Formula	Symmetry	Case	Method	Remark	Frequency up to which the spectral thermal conductivity integrates to 50% of κ_lat [THz]	Cutoff phonon mean free path for 50% accumulation of κ_lat [nm]
4H-silicon carbide	-	lead-for-carbon substitution, polytype 4H, site C_h, defect charge q = 0, defect conc. 1E20/cm3, temp. 300 K, relaxation-time approx.	r²SCAN + T-matrix and Boltzmann transport	this method missed its lab check	5.8	100
wurtzite AlN	P63mc	Cd on Al's site, charge -1, no free-carrier scattering, 1e20 defects/cm³, 300 K, relaxation-time approximation	r²SCAN + T-matrix and Boltzmann transport	this method missed its lab check on dopants that give free carriers; the defect's scattering is probably a little low	6.2	64